| Compound | System | Theory | Remark | Result |
|---|---|---|---|---|
| bare Ru(10-10) | reaction MoCl5 → MoCl4* + Cl* at a full inhibitor layer of (dimethylamino)trimethylsilane (bound by SiMe3(NMe2) → SiC5H14N* + ½ H2; 2.2 per nm²), 0.92 nm² cell | rev-vdW-DF2//r2SCAN+rVV10 | not checked against measurements; its electronic state is in doubt; r2SCAN+rVV10's magnetism here may be an artefact | apparent barrier (transition state vs. separated reactants) -4.76 eV; ETS − EIS, with the adsorbed state as initial state (IS) 0.40 eV; change in transition-state energy due to the inhibitor (inhibited − uninhibited, most favorable site on each) 1.98 eV; reaction energy before product desorption, relative to the separated reactants -4.79 eV |
| non-crystalline HfO2 with 6.7 surface OH groups per square nanometer | reaction O-H* + HfCp(OMe)3 → O-Hf(OMe)3* + CpH (HfCp(OMe)3 = (cyclopentadienyl)trimethoxohafnium) at a full inhibitor layer of butanethiol (bound by BuSH + OH* → C4H9S* + H2O; 3.3 per nm²), less one molecule per cell,, supercell area of 1.19 nm² | rev-vdW-DF2//r2SCAN+rVV10 | not checked against measurements; one patch of a glass that a learned potential made | apparent barrier (transition state vs. separated reactants) 0.01 eV; ETS − EIS, with the adsorbed state as initial state (IS) 1.26 eV; change in transition-state energy due to the inhibitor (inhibited − uninhibited, most favorable site on each) 1.29 eV; reaction energy before product desorption, relative to the separated reactants -0.76 eV; overall energy change of reaction from isolated reactants to isolated products -0.53 eV |
| non-crystalline SiO2 with 4.1 surface OH groups per square nanometer | reaction O-H* + Al(iBu)3 → O-Al(iBu)2* + isobutane (Al(iBu)3 = triisobutylaluminium) at a full inhibitor layer of (dimethylamino)trimethylsilane (bound by SiMe3(NMe2) + H* → SiC3H9* + C2H7N; 2.8 per nm²), less one molecule per cell,, supercell area of 1.45 nm² | ωB97M-V//r2SCAN+rVV10 | not checked against measurements; one patch of a glass that a learned potential made; the slab has a lower form | apparent barrier (transition state vs. separated reactants) -0.46 eV; ETS − EIS, with the adsorbed state as initial state (IS) 0.77 eV; change in transition-state energy due to the inhibitor (inhibited − uninhibited, most favorable site on each) 0.49 eV; reaction energy before product desorption, relative to the separated reactants -3.03 eV; overall energy change of reaction from isolated reactants to isolated products -2.54 eV |
| clean (111) surface of copper | reaction Rh(acac)3 → C15H20O6Rh* + H* (by C-H scission; Rh(acac)3 = tris(acetylacetonato)rhodium), supercell area of 1.48 nm² | r2SCAN+rVV10 | this method missed its lab check on barriers | apparent barrier (transition state vs. separated reactants) -0.32 eV |
| bare W(110) | reaction [C4H9S]* + SiH2(NEt2)2 → NEt2* + [C4H9S]SiH2(NEt2) (SiH2(NEt2)2 = bis(diethylamino)silane) at a full inhibitor layer of butanethiol (bound by BuSH → C4H9S* + ½ H2; 6.1 per nm²), less one molecule per cell,, 1.48 nm² cell | r2SCAN+rVV10 | not checked against measurements; from a constrained structure, not a true saddle; the reference layer relaxed to a lower form | apparent barrier (transition state vs. separated reactants) 3.76 eV; ETS − EIS, with the adsorbed state as initial state (IS) 4.37 eV |
| pristine (100) surface of TiN | reaction Ir(acac)3 → IrC5H7O2* + C5H7O2* + C5H7O2* (in which further bonds part too; Ir(acac)3 = tris(acetylacetonato)iridium), supercell area of 1.78 nm² | RPBE//r2SCAN+rVV10 | r2SCAN+rVV10 missed its lab check on barriers; a structure isn't fully relaxed | apparent barrier (transition state vs. separated reactants) 0.72 eV |
| non-crystalline Al2O3 with 7.2 surface OH groups per square nanometer | reaction C10H23Si* + H2 → C10H24Si + H* at a full inhibitor layer of (dimethylamino)dimethyl(octyl)silane (bound by SiMe2(nOct)(NMe2) + H* → SiC10H23* + C2H7N; 2.7 per nm²), supercell area of 1.11 nm² | ωB97M-V//r2SCAN+rVV10 | r2SCAN+rVV10 missed its lab check on layers' densities and losses; a lower path may exist; crowded by its periodic images; one patch of a glass that a learned potential made; the slab has a lower form | apparent barrier (transition state vs. separated reactants) 2.36 eV |
| wurtzite-structure (B4) CoO(0001) with 5.7 bridging OH per nm², standing in for the native oxide of cobalt | reaction [C4H9O3P]H* + MoO2Cl2 → [C4H9O3P]MoOCl2(OH)* at a full inhibitor layer of butylphosphonic acid (bound by BuPO3H2 → PC4H10O3* + H*; 2.8 per nm²), supercell area of 1.40 nm² | HSE06-D3(BJ)//r2SCAN+rVV10 | not checked against measurements | apparent barrier (transition state vs. separated reactants) -0.87 eV; ETS − EIS, with the adsorbed state as initial state (IS) 0.41 eV |
| bare Mo(110) | reaction MoO2Cl2 → MoO2Cl* + Cl* at a full inhibitor layer of hexanethiol (bound by HexSH → C6H13S* + ½ H2; 5.9 per nm²), less one molecule per cell,, 1.54 nm² cell | r2SCAN+rVV10 | not checked against measurements; the inhibitors move aside, over an unknown barrier; the reference layer relaxed to a lower form; the top may be a constrained point on the way into the layer | apparent barrier (transition state vs. separated reactants) -0.20 eV |
| amorphous Si3N4 with 4.3 NH2 and 4.3 NH per nm², carrying the product of Ru(PhEt)(Et-chd) → Ru(PhEt)* + Et-chd | reaction Ru(PhEt)* + H2 → Ru(H2)* + PhEt (with the co-reactant's H-H bond parted), 1.16 nm² cell | ωB97M-V//r2SCAN+rVV10 | not checked against measurements; a lower path may exist; from a constrained structure, not a true saddle; its edge-sharing tetrahedra may be unusually reactive; one patch of a glass that a learned potential made; the precursor's own reaction is doubtful; the reference surface relaxed to a lower form; the slab has a lower form; the surface rearranged as it relaxed | apparent barrier (transition state vs. separated reactants) 1.04 eV |